| Formula | Case | Functional | Remark | Result |
|---|---|---|---|---|
| bare m-HfO₂(-111) surface | ligand transfer O* + SiF4 → O-SiF3* + F*, which hands F to a top Hf atom (originally bonded to 6 O), 1.31 nm² supercell | RPBE//r²SCAN+rVV10 | not checked against measurements; a higher saddle may lie on the way; the saddle covers only a later part of the step; the saddle covers only part of the step | reverse activation barrier, Ea,rev 0.16 eV |
| 4H-carborundum | vanadium substitutional on Si complexed with a Cl substitutional on C, C(h) and Si(h) sites, total moment 2 μB at q = 0 and 3 μB at q = -1, metastable geometry at q = 0 | DD-r²SCAN | the spin is unsure; depends on the cell's size; such values missed their lab check | vertical emission energy for radiative electron capture at charge state 0 0.16 eV; optical ionization energy (vertical) for electron detrapping from charge -1 1.07 eV; vertical emission energy for recombination of a valence band hole with the defect in charge state -1 2.43 eV; vertical valence-band-to-defect transition energy, initial charge 0 3.34 eV |